DFT results

SiO2(101) surface (α-cristobalite) bearing 4.9 OH/nm² as single silanols, reaction O-Cu(hfac)* + H2 → O-CuH* + Hhfac (co-reactant's ligand exchange; following O-H* + Cu(hfac)2 → O-Cu(hfac)* + Hhfac; the grafted Cu is bonded to one O of the surface), 1.63 nm² surface cell
functional: transition-state theory on rev-vdW-DF2//r2SCAN+rVV10
remark: r2SCAN+rVV10 missed its lab check on barriers; the products lie above the transition state
common logarithm of the barrier-crossing frequency per free site, in s⁻¹, from the gas at 1 Torr and 100 °C: -8.9
common logarithm of the barrier-crossing frequency per free site, in s⁻¹, from the gas at 1 Torr and 200 °C: -6.2
common logarithm of the barrier-crossing frequency per free site, in s⁻¹, from the gas at 1 Torr and 300 °C: -4.4
common logarithm of the barrier-crossing frequency per free site, in s⁻¹, from the gas at 1 Torr and 400 °C: -3.2